Calculated properties

crystal; symmetry; system; functional; remark; result
adsorbate-free Al(111) surface; -; ordered monolayer of the phosphonic acid C11H25O3P (R-PO(OH)2 → RPO3H* + ½ H2, R = undecyl), 4.15 molecules per nm², 2 per cell; rev-vdW-DF2; not checked against measurements; bare-surface work function Φ0 4.23 eV
hydroxylated monoclinic HfO2(-111), with 2.3 terminal OH and 2.3 bridging OH per nm²; -; "surface Hf atom (bonded to 7 O; 1.8 Å below the adsorbate-free surface's top heavy atom) beside intact adsorbed NbCl5, coverage 0.76 per nm²"; r2SCAN+rVV10; a bond of the surface opens; "smallest bonded Hf–O distance 2.05 Å; longest Hf–O bond length 2.26 Å"
Zr_Nb in a-Ni60Nb40; -; mean over sites; PBEsol on r2SCAN geometries; "the same calculation in r2SCAN missed its lab check; a learned potential made the glass; only 2 sites gave a value; sites were chosen for an easy hop of the host's atom"; activation energy of the vacancy hop relative to that of Nb itself (difference in barriers minus vacancy binding) -0.62 eV
amorphous Ga-Zn-O with Ga:Zn = 1:1; -; "Zn atom (bonded to 4 O; 2.56 Å from the defect) at interstitial H (charge -1; as a hydroxyl; nearest metals Zn at 2.2 Å, Zn at 2.3 Å, Ga at 2.4 Å, Ga at 2.5 Å and Zn at 2.6 Å)"; HSE06 on r2SCAN geometries; "such values missed their lab check; a learned potential made the glass; metals trap two of the electrons; includes a lasting rearrangement of the glass"; ⁶⁷Zn quadrupole coupling C_Q (eQV_zz/h) 20.8 MHz
cleavage of the HfCl2(NSi2H6)–Cl bond in gas-phase HfCl3(NSi2H6); -; -; CCSD(T)//ωB97X-D3(BJ); not checked against measurements; bond dissociation energy (BDE) at 0 K 5.27 eV
the reaction Al(CH3)2Cl* → Al(CH3)Cl* + CH3* on Al/Sc-terminated Al3Sc(111) precovered with 7.7 Br per nm²; -; 1.16 nm² cell; rev-vdW-DF2; -; "breaking Al-C bond distance at the TS 2.41 Å; TS imaginary mode frequency with a frozen slab (absolute value) 92 cm⁻¹; q_Bader(ads) at the TS -0.36 e; ZPE difference between transition state and initial state 0.02 eV"
aniline adsorbed on fluorinated anatase TiO2(001), with 4.7 terminal F per nm²; -; coverage 0.78 per nm², intact; RPBE-D3//r2SCAN+rVV10; "not checked against measurements; the real surface's reconstruction is left out"; adsorption energy, negative when adsorption is favourable -1.13 eV
In-Ga-Zn oxide (amorphous, 4:1:1 metal atomic ratio); -; "In atom (bonded to 4 O and 1 H; to 5 O without the defect; 2.14 Å from the defect) at an O vacancy holding two H (charge +2; as one H on metal and a hydroxyl; the missing O was bonded to 3 In; nearest metals In at 2.1 Å, In at 2.1 Å, In at 2.2 Å, In at 3.0 Å and In at 3.5 Å)"; HSE06 on r2SCAN geometries; "such values missed their lab check, which had only other elements; a learned potential made the glass; the structure isn't a minimum in HSE06"; QCC C_Q for In-115 428 MHz
short-circuited VN(111)/wz-Al0.86Sc0.14N(0001)/VN(111) heterostructure with each electrode terminated by its V plane; -; 8 cation planes thick, ordered alloy with zigzag chains of the rarer cation, rock-salt VN strained to fit the film, abrupt single-domain model; r2SCAN+rVV10; not checked against measurements; "zero-field OOP polarization of the mid-film geometry (layered-hexagonal ref.) 126.8 μC/cm2; dielectric displacement at the film centre 129.3 μC/cm2; mid-film strain along the film normal, referenced to bulk with identical in-plane lattice constants 0.3 %; mean bulk cation–anion polar displacement along the out-of-plane direction 0.56 Å"
free-standing (010) slab of polar orthorhombic (Pca21) HfO2 with 6 cation layers; -; polar axis c, 2×1 cell, bare, doped with 1 Al for Hf and 1 interstitial H per 53 Å² cell, dopants in the outermost cation layer at the face with the higher vacuum level before doping; LDA on r2SCAN+rVV10 geometries; the same calculation in r2SCAN+rVV10 missed its lab check; dopant site energy relative to the mid-film position (negative = more stable) -1.294 eV per Al
an O vacancy with added F near the interface of HfO2/SiO2 on Si(001) (model 2); -; 0.0 Å into the Si from interface 1, the upper (001) face of Si against SiO2; HISS; "one site in one model; the same calculation in HSE06 missed its lab check"; (+1/-1) charge transition level above the Si VBM 1.13 eV
luzonite Ga3AlAs4; P-43m; B on As's site, an ordered alloy; r2SCAN with HSE06 band edges; a further charge may be stable; "highest stable charge state 0.00 e; lowest stable charge state -2 e"
gaseous Ta(NtBu)(OH)3; -; name: (tert-butylimido)trihydroxotantalum; G0W0@ωB97X-D3(BJ)//ωB97X-D3(BJ); not checked against measurements; "ionisation energy of occupied level 7, counted from the highest, degenerate levels grouped 13.2 eV; ionisation energy of occupied level 8, counted from the highest, degenerate levels grouped 13.9 eV; ionisation energy of occupied level 9, counted from the highest, degenerate levels grouped 15.2 eV; ionisation energy of occupied level 10, counted from the highest, degenerate levels grouped 15.4 eV; ionisation energy of occupied level 11, counted from the highest, degenerate levels grouped 16.8 eV; ionisation energy of occupied level 12, counted from the highest, degenerate levels grouped 17.7 eV"
corundum (Al2O3); -; Zn at the Al position neighboring the Al vacancy, charge -1, spin 3/2, about C1 symmetry, nucleus: O with 4 Al at 1.86 to 2.07 Å, 4.86 Å from the atom with the most spin; HSE06 hybrid DFT; the ground state is unsure; integrated p spin density inside the atomic PAW sphere 0.124 electrons
an O vacancy near the interface of monoclinic ZrO2(001) on amorphous SiO2; -; 0.8 Å into the monoclinic ZrO2 from interface 2, at a site bonded to 2 Zr; HSE06 hybrid DFT; one site in one model; "net magnetic moment (spin only) in charge state 0 0.00 Bohr magnetons; shortest Zr–Zr internuclear distance across the vacancy with defect charge q = 0 3.29 Å"
InAl7N8; Cm, #8; Au at an interstitial site, an ordered alloy; r2SCAN meta-GGA; -; closest gold–nitrogen distance, charge state +1 2.00 Å
monoclinic ZrO2; P21/c; Os on Zr's site, charge 0, spin 1, about C1 symmetry, nucleus: Zr with 7 O at 2.06 to 2.33 Å, 3.36 Å from the atom with the most spin; PBEsol on HSE06 geometries; -; local spin population from Voronoi analysis 0.003 electrons
atomic I adsorbed on Si-terminated MnP-type RhSi(011) (axes b < a < c) precovered with 12.6 Si per nm²; -; 1.58 nm² cell; rev-vdW-DF2; the search may have missed a lower arrangement of the layer; "net QTAIM charge on the adsorbate -0.45 e; adsorption-induced work function shift Δφ 0.09 eV; highest harmonic vibrational frequency of the adsorbate 129 cm⁻¹"
Ir(MeCp)(chd) adsorbed on Ir(211) precovered with 7.7 O per nm²; -; 1.82 nm² cell, chd: 1,3-cyclohexadiene; r2SCAN+rVV10//rev-vdW-DF2; "the same calculation in rev-vdW-DF2 missed its lab check on clean surfaces; an adsorbate's ring lies on the surface, and has nearly left its metal; an adsorbed state may be short-lived; it binds differently on the clean surface"; shift in adsorption energy vs. the clean surface (positive if weaker) 2.57 eV
amorphous Ga-Zn oxide (Ga:Zn = 1:5); -; "O atom (of a hydroxyl; neighbours Zn at 2.01 Å (which has 4 O), Zn at 2.03 Å (4 O), Zn at 2.07 Å (4 O); H at 0.968 Å; 0.97 Å from the defect) at interstitial H (charge +1; as a hydroxyl; nearest metals Zn at 2.3 Å, Zn at 2.5 Å, Zn at 2.5 Å, Zn at 2.6 Å and Zn at 2.7 Å)"; r2SCAN with a full core hole; "such values missed their lab check; a learned potential made the glass"; "O K-edge XAS onset shift vs. the same atom in the defect-free structure 1.46 eV; O K-edge absorption centroid shift relative to the same atom without the defect 1.01 eV"
the reaction Ti(N(CH3)2)2Cl2* → Ti(N(CH3)2)2Cl* + Cl* on Al-terminated γ-TiAl(110) precovered with 17.5 Al per nm²; -; 1.37 nm² cell; rev-vdW-DF2; -; "breaking Ti-Cl bond distance at the TS 2.96 Å; TS imaginary mode frequency with a frozen slab (absolute value) 94 cm⁻¹; q_Bader(ads) at the TS -1.50 e; ZPE difference between transition state and initial state -0.03 eV"
Ni2Al3; P-3m1, #164; vanadium at the Al position, the lowest of the inequivalent sites; PBEsol on r2SCAN geometries; not checked against measurements; V impurity formation energy, referenced to bulk V and bulk Al 1.69 eV
reconstructed amorphous InGaZnO4 with OH, plus 1.7 HCl per nm²; -; recoil ejection of GaCl from the surface, kick along the outward normal to the group GaCl as a whole, which has 3 Ga-O bonds to the surface and whose Ga lies 1.71 Å below the highest atom, 1.16 nm² cell at 0 K, one trajectory after a recoil of 9.045 eV; r2SCAN molecular dynamics; "may be off, as the trajectory didn't conserve energy well; a learned potential made the glass"; "increase in potential energy at t = 13.3 fs 1.11 eV; increase in potential energy at t = 26.8 fs 2.68 eV; increase in potential energy at t = 44.8 fs 4.17 eV; increase in potential energy at t = 68.8 fs 5.31 eV; increase in potential energy at t = 100.3 fs 5.85 eV; increase in potential energy at t = 139.3 fs 6.44 eV"
3C-SiC; -; Br at the C position, charge +1, no free-carrier scattering, 1e20 defects/cm³; HSE06 (partly with r2SCAN force constants) + T-matrix and Boltzmann transport; "the same calculation in r2SCAN missed its lab check on dopants that give free carriers; may not be converged in the phonon mesh; from a small supercell, whose images affect the defect strongly"; LTC at 300 K with the defect modelled solely by its mass difference ΔM 234 W/(m K)